Calculated properties

1. wurtzite-type Al0.86B0.14N(0001) capacitor with V-terminated VN(111) electrodes at zero bias, 8 cation monolayers, zigzag cation ordering, rock-salt VN electrodes strained to the film's in-plane lattice, single-domain, planes counted in the direction of P: r2SCAN+rVV10 (remark: not checked against measurements; an interface reacted) DOS at the Fermi level in cation layer 1 0.013 per eV per cation, DOS at the Fermi level in cation layer 2 0.00094 per eV per cation, DOS at the Fermi level in cation layer 3 0.00011 per eV per cation, DOS at the Fermi level in cation layer 4 1.6e-05 per eV per cation, DOS at the Fermi level in cation layer 5 2.9e-05 per eV per cation, DOS at the Fermi level in cation layer 6 0.00030 per eV per cation
2. shorted FeCAP made of (001)-oriented Pca21 ZrO2 and (100)-oriented, oxygen-terminated IrO2 electrodes, 8 cation planes thick, rutile IrO2 strained to fit the film, single domain, polarization counted from cubic fluorite, polarized from bottom to top, with one O moved from the film's outermost layer into the electrode at the bottom interface, one per 80 Å², neutral cell, planes counted from the interface that the polarization points away from: r2SCAN+rVV10 (remark: not checked against measurements; an electrode reconstructed; the film didn't stay uniform, so its phase and any polarization are only the starting ones) DOS at the Fermi level in cation layer 1 0.033 per eV per cation, DOS at the Fermi level in cation layer 2 0.0021 per eV per cation, DOS at the Fermi level in cation layer 3 0.00017 per eV per cation, DOS at the Fermi level in cation layer 4 1.5e-05 per eV per cation, DOS at the Fermi level in cation layer 5 1.3e-05 per eV per cation, DOS at the Fermi level in cation layer 6 0.00013 per eV per cation